DFT results

formula & symmetry & case & theory & calculated VBM–CBM gap [eV] \\
\hline
Ga2BN3 & Imm2 & at 5 GPa & DD-RSH-CAM & 4.77 \\
potassium antimony hexafluoride & Fm-3m & +1% uniaxial strain along [001] & HSE06@PBE & 7.82 \\
NaSrTiBiO6 & F-43m & on the lattice of NaSrZrBiO6 & HSE06 hybrid DFT & 1.64 \\
ZnCd4Se5 & I-4 & - & HSE06 hybrid DFT & 1.70 \\